Computed values

- baddeleyite (O2Zr), Y-F pair (Y_{Zr}–F_{O}), charge -1, spin 1/2, on the O site with 3 Zr at a mean 2.09 Å, about C1 symmetry, nucleus: Zr with 7 O at 2.06 to 2.25 Å, 3.4 Å from the atom with the most spin: DD-PBE0 on HSE06 geometries (remark: hardly checked against measurements for such a metal; much of the isotropic part may be the PAW potential's error; the isotropic part is numerically unsure by about 3 MHz; the orbital term is left out, and may be large; the isotropic part lacks core polarization) isotropic ⁹¹Zr hyperfine coupling a -4.12 MHz